Simulation summary

| compound | symmetry | case | functional | remark | ¹¹⁹Sn isotropic hyperfine parameter [MHz] | anisotropic ¹¹⁹Sn hyperfine coupling constant b (A∥ = a + 2b) [MHz] |
|---|---|---|---|---|---|---|
| rutile SnO2 | P42/mnm | Mg on Sn's site, charge 0, spin 1, about C2v symmetry, nucleus: Sn with 6 O at 1.99 to 2.18 Å, 2.18 Å from the atom with the most spin, mean of 2 alike | r2SCAN on HSE06 geometries | the isotropic part lacks core polarization | 61.7 | 2.96 |
| indium gallium zinc oxide | #10 | N-on-O substitution paired with a Sn-on-Ga substitution (NO–SnGa), Ga and Zn ordered in rows, charge +1, spin 1/2, on the O site with 2 Ga and 2 Zn at a mean 2.03 Å, about C1 symmetry, nucleus: Sn with 4 O at 1.96 to 2.14 Å and 1 N at 2.03 Å, part of the defect, 2.03 Å from the atom with the most spin | HSE06 | the isotropic part lacks core polarization | 397 | 10.7 |
| diamond cubic Si | Fd-3m | Sn on Si's site next to interstitial F, charge 0, spin 1/2, about Cs symmetry, nucleus: Sn with 1 F at 2.20 Å and 3 Si at 2.51 Å, part of the defect and with the most spin | HSE06 | this charge is never the stable one; probably depends on the cell's size; the isotropic part lacks core polarization | -975 | -157 |
| alpha-quartz SiO2 | P3221 | Sn on Si's site next to a vacancy of O, charge -1, spin 1/2, about C1 symmetry, nucleus: Sn with 3 O at 2.02 to 2.04 Å, part of the defect and with the most spin | PBEsol on HSE06 geometries | the isotropic part lacks core polarization | -7900 | -184 |